First-principles data

HSE06 predicts that Zn3PBrI2 (Pm) has a calculated largest energy gap near the Fermi level of 2.720 eV and a calculated E_gap (HOMO-LUMO) of 2.720 eV.

r2SCAN gives Ga2Ru2Sc (P4/mbm) an atomic volume of 15.1 Å³/atom.

HISS+SOC predicts that the (100) surface plane of AgMgRbTe2 (I-4m2) (9.0 Å thick film) (remark: doubtful: it includes the strain energy of another functional's geometry) has a surface energy of 0.34 J m-2.

MACE-MPA-0 (machine-learned potential) predicts that Bi-site Sb in mullite-type Al4Bi2O9 (1/4 substitution) has a ΔE_sub of -0.13 eV.

r2SCAN predicts that the (010) surface of Ru2PtAl3 (Cmmm) (12.6 Å film) has a surface energy of 2.53 J m-2.

r2SCAN predicts that a film, in (010) orientation, of CuY2Te (ca. 11 Å thick, in the ordered crystal's own setting) has a DOS within ~0.2 eV of EF of 0.635 states/eV per atom.

HSE06 gives Zn4NiPtScLa (Amm2) a formation energy of -0.54 eV atom⁻¹.

r2SCAN gives a neutral interstitial O atom in Sn7Co2La3 (P2/m) (24 atoms/cell) a max. displacement of host atoms of 0.539 Å.

HSE06 gives Br substituting for S (4-fold site) in V3S4 (P63/m) (1 in 16) a DOS within ~0.4 eV of EF of 0.212 states/eV per atom.

r2SCAN predicts that the (010) surface plane of CrIn2TeO8 (Cmmm) (10.3 Å thick film) has a maximum spin magnetic moment on a single atom of 1.903 μB.

SevenNet-l3i5 (machine-learned potential) predicts that a neutral F interstitial in IrCs3F6 (C2/m) (pure-element reservoirs, 30-atom supercell) has a formation energy E_f of -2.24 eV.

HSE06 predicts that ZnKSb (P6_3/mmc) has a formation energy of -0.48 eV atom⁻¹.